Computed values

Formula, Symmetry, Theory, Remark, Effective mass of electrons [mₑ]
BeZnTe2, Pmn21, r2SCAN+D3(BJ)-ATM, -, 0.39
LiLuSi2O6, R-3, LDA, -, 0.62
KRbHgTe, F-43m, r2SCAN, -, 0.39
rhombohedral Cd₂Zn₅Te₇, R3m, vdW-DF, -, 0.08
tetragonal Al₂STe₂, I4₁md, r2SCAN, -, 0.45
Ba2CaSe3, P-3m1, PBEsol, -, 0.39
trigonal Sn₂GeS₂Se₄, P3m1, r2SCAN+D3(BJ), doubtful: the gap is so narrow that the bands may be inverted, 0.43
rhombohedral BeMg₄S₃Te₂, R3m, PBEsol, -, 0.23
Na2KAt3, P-3m1, LDA, -, 0.19
rhombohedral Zn₂Sc₃InO₈, R-3m, WC, -, 0.34
trigonal Tl₆AsPO₈, P3, r2SCAN, -, 0.41
tetragonal SrCdF₄, I4₁/a, HSE06, -, 0.55